Bi3Zr2Lu3 (P6_3/mcm) | r2SCAN+rVV10 | formation energy: -0.66 eV per atom
MgZnWO5 (C2/c) | DFT (r2SCAN) | formation energy: -2.25 eV per atom
U4CN3 (R-3m) | DFT (r2SCAN) | formation energy: -1.20 eV per atom
RhInSn (Fmmm) | DFT (r2SCAN) | formation energy: -0.39 eV per atom
Y7Pd2Au (Cmc21) | DFT (r2SCAN) | formation energy: -0.57 eV per atom
Y3DyS6 (P2_1/m) | r2SCAN+rVV10 | formation energy: -2.42 eV per atom
ReMnSbO7 (P-3) | r2SCAN+U+rVV10 | formation energy: -1.82 eV per atom
SmCsS2 (R-3m) | DFT (r2SCAN) | formation energy: -2.13 eV per atom
Rh2Y3 (P4/mbm) | DFT-PBEsol | formation energy: -0.67 eV per atom
CaMnF4 (P4/mmm) | r2SCAN+U | formation energy: -3.58 eV per atom
Cr16H (P-4m2), non-spin-polarized | DFT (r2SCAN) | formation energy: 0.28 eV per atom
Ni5FeGe3 (P6_3/mcm) | DFT (r2SCAN) | formation energy: -0.19 eV per atom
TlF3·H2O (C2/m) | r2SCAN+rVV10 | formation energy: -1.63 eV per atom
AlCuPd2 (I4/mmm) | DFT (r2SCAN) | formation energy: -0.64 eV per atom
InBiBa2O6 (C2/m) | DFT (r2SCAN) | formation energy: -2.14 eV per atom
Al2ZnGeAs4 (Cmc2_1) | DFT (r2SCAN) | formation energy: -0.40 eV per atom
WO3 (tungsten trioxide) (Amm2) | DFT (r2SCAN) | formation energy: -2.30 eV per atom [experiment: WO3 (P21/c): formation enthalpy = -200.84 kcal/mol (298 K, yellow form)]
AlCuK2F6 (Fm-3m) | r2SCAN+rVV10 | formation energy: -3.06 eV per atom
Ti3PtN (Pm-3m) | DFT (r2SCAN) | formation energy: -1.34 eV per atom
ZnGeMoO6 (Pbcn) | hybrid DFT (HSE06) | formation energy: -1.67 eV per atom
Y4SrO6 (Cmcm) | DFT (r2SCAN) | formation energy: -3.36 eV per atom
PbPd2Rh2FeMn2 (Pmmn) | DFT (r2SCAN) | formation energy: -0.29 eV per atom
SrTe2O7 (P2/c) | DFT (r2SCAN) | formation energy: -1.50 eV per atom
La2SiO (R-3m) | DFT (r2SCAN) | formation energy: -1.72 eV per atom